Formula, Symmetry, System, Method, Work function [eV]
MoN₂Nb, "P6̄m2, No. 187", "(112̄0)-oriented surface, 7.3-Å-thick slab", GGA-PBEsol, 4.13
WGe₂ (tungsten digermanide), "I4/mmm, No. 139", "(110)-oriented surface, 9.4-Å-thick slab", GGA-PBE, 4.35